Computed values

With DFT (r2SCAN), we obtain for the (10-10) surface of Zr2Fe3Si (space group P63/mmc) (12.8 Å film) a surface energy of 2.39 J/m^2.

With DFT (r2SCAN), we obtain for InTi2N MAX phase (11-20) (6.1 Å film) a surface energy of 1.86 J/m^2.

Calculations on orthorhombic SnLa2Se5 (100) (space group Pbam) (8.1 Å film) with MACE-MPA-0 (machine-learned potential) yield a surface energy of 0.29 J/m^2.

With r2SCAN-L, we obtain for orthorhombic Zn3Sr2 (110) (space group Cmce) (9.9 Å film) (remark: doubtful: it includes the strain energy of another functional's geometry) a surface energy of 0.57 J/m^2.